With PBE0-D3(BJ), we obtain for the gas-phase reaction GaH2(OH) → GaH2 + OH a reactant Ga-O distance to the leaving group of 1.781 Å, a total Wiberg-Mayer bond index to the leaving ligand of 0.92, a relaxed force constant (1/compliance constant) of the scissile bond of 371 N/m, a Bader charge of the leaving ligand in the reactant of -0.65 e and an electronic bond dissociation energy without fragment relaxation of 455 kJ mol⁻¹.
With PBEsol at r2SCAN's lattice, we obtain for the Al-H pair (Al_Hf–H_i) in monoclinic hafnia (charge -2, C1 symmetry, local vibrational mode: the 3rd highest of 3) a harmonic vibrational frequency of 970 cm^-1.
Calculations on substitutional Na on the In site (Na_In) in bixbyite indium(III) oxide (C2-symmetric In site, neutral) with PBEsol yield a smallest eigenvalue of the on-site force-constant matrix of Na of 5.0 eV/Å², an on-site IFC of Na (intermediate axis) of 6.6 eV/Å² and an on-site IFC of Na (stiffest axis) of 7.4 eV/Å².
With CCSD(T)//ωB97X-D3(BJ), we obtain for the gas-phase dissociative ionization e⁻ + SiMe2F2 → SiMeF2⁺ + CH3 + 2 e⁻ (remark: not checked against measurements) a thermodynamic energy threshold E_thr at 0 K of 11.84 eV.
With HSE06, we obtain for the Mg-vacancy pair (Mg_Si–V_O) in low quartz (silicon dioxide) (charge -1, spin 1/2, about C1 symmetry, nucleus: O with 1 Si at 1.56 Å and 1 Mg at 1.85 Å, 3.99 Å from the atom with the most spin) a p-projected spin magnetization within the atom's PAW sphere of 0.006 electrons.
Calculations on the Σ55 (756)[11-2] symmetric tilt grain boundary in bcc Ta with PBEsol (remark: not checked against measurements) yield a work of separation, W_sep of 4.48 J/m^2.
With ωB97M-V//r2SCAN+rVV10, we obtain for SiCl4 adsorbed on the hydroxylated monoclinic ZrO2 (001) surface (7.5 bridging OH/nm²) (coverage 0.93 per nm², intact) (remark: not checked against measurements) an adsorption energy E_ads (negative = exothermic) of -1.79 eV.
With ωB97M-V//ωB97X-D3(BJ), we obtain for gaseous SnCl3(PH3) (name: trichloro(phosphine)tin) (remark: not checked against measurements) an AEA to a weakly bound anionic complex of fragments of 4.13 eV.